Computed values

In2Ga5P7 (R3m), +4.5% uniaxial strain along [1-100], other dimensions held / PET-OMAD-S+D3(BJ) (machine-learned potential) / energy relative to the unstrained cell: 17.37 meV/atom / uniaxial stress, positive in tension: 5.714 GPa
Ga$_4$Al$_2$P$_3$As$_3$ (P3m1), +0.5% uniaxial strain along [11-20] / r2SCAN meta-GGA / volume: 21.6 Å³ per atom
PbCaSb4O12 (P-31m) / MACE-MPA-0 (machine-learned potential) / volume: 14.6 Å³ per atom
LuAuSn (F$\bar{4}$3m) / GGA-PBEsol / bulk modulus: 96 GPa
BaTiO2S (Pm), -2.4% uniaxial strain along [010], other dimensions held / GW (G₀W₀@PBEsol) / calculated band gap: 3.45 eV
In$_2$GaAlO$_6$ (Cm) / optB88-vdW (remark: doubtful: it includes the strain energy of another functional's geometry) / formation energy: -2.17 eV per atom
Lu$_3$V$_8$Ru$_3$Ga (Pm$\bar{3}$m) / GGA-PBE / net magnetic moment: 0.00 μB per atom
CuO (P4$_2$/mmc), -0.8% biaxial strain in the (001) plane / r2SCAN meta-GGA / strain normal to the (001) plane: 0.601 %